Na2Zn3O2Se2 [C2/c], (110)-oriented surface | r2SCAN | E_surf 0.4 J m⁻²